BaAgIBr2 (C2/m) by PET-OMat-S (machine-learned potential) -> formation energy from the elements -1.47 eV per atom
As3 Hf1 La1 Zn1 (P2₁/m) by DFT-LDA (remark: doubtful: it includes the strain energy of another functional's geometry) -> formation energy from the elements -0.92 eV per atom
Ru2C (Pnnm) by DFT-LDA -> formation energy from the elements 0.30 eV per atom
Hg1 S1 Te3 Zn3 (Cm) by r2SCAN+D3(BJ) -> formation energy from the elements -0.48 eV per atom